DFT results

Q: What does DFT-PBEsol give for the band of the bend of OH bonded to Si (mixed with the Si-O stretch of OH bonded to Si; the lower in wavenumber of 2 such; one mode per cell) at the reacting site after the step O-H* + SiMe3(OEt) → O-SiMe2(OEt)* + CH4 on α-cristobalite SiO₂(101) slab bearing 4.9 single silanols (≡Si-OH) per square nanometer of surface (cell covering 1.6 square nanometres) (remark: not checked against measurements; the product may have lower forms; rough, from few k-points)?
A: The in-plane IR intensity per cell (x + y) is 15 km/mol.